Calculated properties

compound & space group & method & result \\
\hline
Eu$_{2}$YbAs$_{2}$ & R-3, rhombohedral & DFT-r2SCAN & maximum atomic magnetic moment μ$_{max}$ 6.80 μB; net magnetization 1.17 T; Fermi-level spin polarization magnitude 100 %; magnetic energy difference ΔE = E$_{other}$ − E$_{FM}$ (lowest-energy other order) 14 meV per magnetic atom \\
Nd$_{4}$O$_{5}$(O$_{2}$)$_{2}$ & C2/m, monoclinic & r²SCAN+rVV10 & cell volume per atom 15 Å³/atom \\